Compound; Symmetry; System; Method; Result
HfTaSi; P4/nmm, #129; -; HISS; electronic density of states near the Fermi level (within about 0.2 eV) 0.277 states/eV per atom
ZrTa2WC4(11-20) slab; R3m, #160; 6.3 Å slab; HSE06; workfunction 3.85 eV
K2MnGeF6(10-10) slab; R-3, #148; 3.5 Å slab; HSE12; largest local spin magnetic moment μ_spin 4.120 μ_B
Ba2CuGa7; P4mm; neutral Ba interstitial, 30-atom cell; r2SCAN; max. displacement of host atoms 1.743 Å
CdI2-type TiTe2; -; point defect Ga_Ti, site fraction 1/9; rev-vdW-DF2; substitutional energy 2.31 eV
Sr-hardystonite (Sr2ZnSi2O7); -; point defect Bi_Si, site fraction 1/8; PBEsol; "calculated largest Eg near the Fermi energy 2.615 eV; calculated energy of the lowest unoccupied state relative to the highest occupied state 0.603 eV"
BaSr2In3; -; slab cut parallel to the (101) plane, approx. thickness: 8 Å, orientation: {310} (parent cubic basis), substitution: Al for outermost In; PBEsol; electronic density of states near the Fermi level (within about 0.2 eV) 0.676 states/eV per atom
Mg6CuGaO8; P4/mmm; -; r2SCAN; electronic density of states near the Fermi level (within about 0.4 eV) 0.044 states/eV per atom